| Crystal | Symmetry | System | Theory | Remark | K$_{0}$ [GPa] |
|---|---|---|---|---|---|
| Mg$_{2}$ZrVN$_{4}$ | P2/m | - | SevenNet-0 (machine-learned potential) | - | 205 |
| Ti$_{2}$Co$_{2}$SiGe | Pm | Pm ordering, 58% unlike pairs | PET-OMat-S (machine-learned potential) | - | 167 |
| Fe$_{2}$ZnSn$_{4}$ | R$\bar{3}$m | - | PET-OMat-S (machine-learned potential) | not the ground state | 44 |
| CrFe$_{2}$Rh | I4/mmm | - | MACE-MPA-0 (machine-learned potential) | - | 149 |